First-principles data

compound  system  functional  remark  change in adsorption energy relative to the clean surface (positive = weaker binding) [eV]
RhCl₃ adsorbed on the Rh(111) surface precovered with 7.0 × 10^14 CH₃/cm²  lateral cell area: 1.01 nm²  optB88-vdW//rev-vdW-DF2  the same calculation in rev-vdW-DF2 missed its lab check on clean surfaces; an adsorbed state may be short-lived; it may split as it lands  1.16
SiHI₂ adsorbed on the Ni/Si-terminated (111) surface of NiSi precovered with 0.6 iPr-dad per nm²  1.54 nm² cell, iPr-dad: 1,4-diisopropyl-1,4-diazabutadiene  r2SCAN+rVV10//rev-vdW-DF2  the same calculation in rev-vdW-DF2 missed its lab check on clean surfaces; an adsorbed state may be short-lived; the clean surface's cell may differ in width  -0.01
COOH adsorbed on Ru(10-15) precovered with 2.4 Me-amd per nm²  1.69 nm² cell, Me-amd: N,N'-dimethylacetamidinate  RPBE//rev-vdW-DF2  the same calculation in rev-vdW-DF2 missed its lab check on clean surfaces; the clean surface's cell may differ in width  0.50
Mo((CH3)3CN)2Cl2 adsorbed on Mo(110) precovered with 6.8 Cl per nm²  1.75 nm² cell  RPBE//rev-vdW-DF2  the same calculation in rev-vdW-DF2 missed its lab check on clean surfaces; a ligand has nearly left the adsorbed molecule; an adsorbed state may be short-lived; it may split as it lands  4.08
CoCp2 adsorbed on Co/Si-terminated CoSi(100) precovered with 10.2 H per nm²  1.56 nm² cell  r2SCAN+rVV10//rev-vdW-DF2  the same calculation in rev-vdW-DF2 missed its lab check on clean surfaces; the energy of spin polarization is rev-vdW-DF2's; includes a transfer of charge that depends on the cell, and is probably overstated; the slab's lower magnetic state isn't used; it binds differently on the clean surface  0.17
Co(acac)3 adsorbed on Si-terminated CoSi2(111) precovered with 2.0 N(CH3)2 per nm²  1.49 nm² cell, acac: acetylacetonate  rev-vdW-DF2  this method missed its lab check on clean surfaces; it binds differently on the clean surface  -0.03
WOCl₄(ads) on Si-terminated t-WSi₂(112) with preadsorbed Si (14.5 nm⁻²)  lateral cell area: 1.24 nm²  optB88-vdW//rev-vdW-DF2  the same calculation in rev-vdW-DF2 missed its lab check on clean surfaces; the surface itself rearranges; the layer rearranges into a lower form than its reference; an adsorbed state may be short-lived; the search may have missed a lower arrangement of the layer; the clean surface was searched harder than the layer  0.48
Si₂H₆ adsorbed on the CH₃-precovered, Si-terminated C54-TiSi₂(111) surface (10.3 CH₃/nm²)  lateral cell area: 1.36 nm²  RPBE//rev-vdW-DF2  the same calculation in rev-vdW-DF2 missed its lab check on clean surfaces; the surface itself rearranges; the layer rearranges into a lower form than its reference; an adsorbed state may be short-lived; the layer has a lower arrangement that the search missed; may include a further rebuilding of the surface; it binds differently on the clean surface  -0.04
CH3 adsorbed on Al-terminated RuAl(100) precovered with 2.5 (EtCp) per nm²  1.61 nm² cell  rev-vdW-DF2  this method missed its lab check on clean surfaces; the layer rearranges into a higher form than its reference, and a lower one may exist; the search may have missed a lower arrangement of the layer; the clean surface's cell may differ in width  0.33
adsorbed H₂ on RhAl(110) (mixed Al/Rh termination, Al precoverage 15.8 nm⁻²)  lateral cell area: 1.01 nm²  RPBE//rev-vdW-DF2  the same calculation in rev-vdW-DF2 missed its lab check on clean surfaces; it may split as it lands; it binds differently on the clean surface  0.32
TiI₄ adsorbed on I-precovered (6.4 nm⁻²) Al-terminated Al₃Ti(110)  lateral cell area: 1.4 nm²  rev-vdW-DF2  this method missed its lab check on clean surfaces; the layer has a lower arrangement that the search missed; it binds differently on the clean surface  1.84
AlI₃(ads) on (Al,Co)-terminated CoAl(110) with PF₃(ads) already present at 3.3 nm⁻²  lateral cell area: 0.91 nm²  RPBE//rev-vdW-DF2  the same calculation in rev-vdW-DF2 missed its lab check on clean surfaces; an adsorbed state may be short-lived; an adsorbate has partly split; it may split as it lands; a ligand has nearly left the adsorbed molecule  2.11
Si₂H₆ adsorbed on Si-terminated IrSi(011) (axes b < a < c) carrying 8.9 preadsorbed Cl per nm²  lateral cell area: 1.57 nm²  r2SCAN+rVV10//rev-vdW-DF2  the same calculation in rev-vdW-DF2 missed its lab check on clean surfaces; an adsorbed state may be short-lived; it may split as it lands; it binds differently on the clean surface  0.23
COOH(ads) on Ir(111) at a preadsorbed hfac coverage of 1.9 nm⁻²  1.61 nm² cell, hfac: hexafluoroacetylacetonate  RPBE//rev-vdW-DF2  the same calculation in rev-vdW-DF2 missed its lab check on clean surfaces; the clean surface's cell may differ in width  0.71
NbF₅ adsorbed on H-precovered (9.8 nm⁻²) Si-terminated NbSi₂(101̄2)  lateral cell area: 1.53 nm²  r2SCAN+rVV10//rev-vdW-DF2  the same calculation in rev-vdW-DF2 missed its lab check on clean surfaces; it may split as it lands; a ligand has nearly left the adsorbed molecule; it binds differently on the clean surface  0.38
Rh(CH₂CHCH₂)(CO)₂ adsorbed on the Si-terminated (011) surface of MnP-type RhSi (axes b < a < c) with 7.6 I per nm² adsorbed beforehand  lateral cell area: 1.58 nm²  optB88-vdW//rev-vdW-DF2  the same calculation in rev-vdW-DF2 missed its lab check on clean surfaces; an adsorbed state may be short-lived; it binds differently on the clean surface  1.97
Pt(CH₃)₂(CO)₂ adsorbed on Si-terminated PtSi(011) (axes b < a < c) carrying 5.7 preadsorbed Cl per nm²  lateral cell area: 1.58 nm²  optB88-vdW//rev-vdW-DF2  the same calculation in rev-vdW-DF2 missed its lab check on clean surfaces; the surface itself rearranges; it may split as it lands; it binds differently on the clean surface  0.89
Cu(P(CH3)3)(acac) adsorbed on Al-terminated θ-CuAl2(001) precovered with 10.9 Al per nm²  1.83 nm² cell, acac: acetylacetonate  r2SCAN+rVV10//rev-vdW-DF2  the same calculation in rev-vdW-DF2 missed its lab check on clean surfaces; the surface itself rearranges; an adsorbed state may be short-lived; it may split as it lands; a bond is so stretched that an adsorbate may be little more than its pieces; the clean surface was searched harder than the layer; it binds differently on the clean surface  0.59
SiH2I2 adsorbed on Si-terminated Mo3Si(110) precovered with 3.7 PF3 per nm²  1.35 nm² cell  rev-vdW-DF2  this method missed its lab check on clean surfaces; the layer rearranges into a higher form than its reference, and a lower one may exist; an adsorbed state may be short-lived; it may split as it lands  0.90
Al(C₂H₅)₃ adsorbed on the Al/Ni-terminated (110) surface of NiAl precovered with 1.2 iPr-dad per nm²  1.64 nm² cell, iPr-dad: 1,4-diisopropyl-1,4-diazabutadiene  r2SCAN+rVV10//rev-vdW-DF2  the same calculation in rev-vdW-DF2 missed its lab check on clean surfaces; the clean surface's cell may differ in width  -0.10
Si atom on Ni-terminated δ-Ni₂Si(100) with axes b < a < c and a PF₃ precoverage of 2.9 nm⁻²  lateral cell area: 1.05 nm²  rev-vdW-DF2  this method missed its lab check on clean surfaces; the surface itself rearranges  0.13
CH₃O-precovered (7.9 nm⁻²), Si-terminated TaSi₂(101̄2) with adsorbed SiHI₂  lateral cell area: 1.53 nm²  RPBE//rev-vdW-DF2  the same calculation in rev-vdW-DF2 missed its lab check on clean surfaces; the surface itself rearranges; the layer rearranges into a lower form than its reference; an adsorbed state may be short-lived; the search may have missed a lower arrangement of the layer; may include a further rebuilding of the surface  2.02
Al(CH3CH(CH2)CH3)3 adsorbed on Al/Sc-terminated Al3Sc(111) precovered with 2.0 acac per nm²  2.03 nm² cell, acac: acetylacetonate  r2SCAN+rVV10//rev-vdW-DF2  the same calculation in rev-vdW-DF2 missed its lab check on clean surfaces; it binds differently on the clean surface  0.66